r2SCAN+rVV10 predicts that Cs4Cu3AuTe14Se2 (space group P1) has a calculated least direct gap of 0.67 eV.
r2SCAN+rVV10 predicts that orthorhombic LaGa₂P₃ (space group Pmc2₁, #26) has a calculated least direct gap of 0.24 eV.
HSE06 hybrid DFT gives CuFeSi2N4 (space group Pc) a calculated least direct gap of 2.06 eV.
r2SCAN meta-GGA gives monoclinic Sr₃HfO₅ (space group P2/c, #13) a calculated least direct gap of 3.99 eV.
HSE06 hybrid DFT predicts that chalcopyrite CuGaSe₂ (space group I4̄2d, #122) has a calculated least direct gap of 1.35 eV and a calculated band gap with spin-orbit coupling of 1.28 eV. In the lab, it shows a band gap of 1.65 eV (chalcopyrite, 298 K) and a band gap of 1.68 eV (bulk).
r2SCAN+U+rVV10 gives monoclinic AgFeO(SeO₃) (space group P2₁/c, #14) a calculated least direct gap of 2.20 eV.
HSE06 hybrid DFT predicts that As2O5 (space group P41212) has a calculated least direct gap of 3.66 eV and a calculated band gap with spin-orbit coupling of 3.66 eV.
HSE06 hybrid DFT predicts that Na(H2S)(SeH) (space group C2/m) has a calculated least direct gap of 4.07 eV.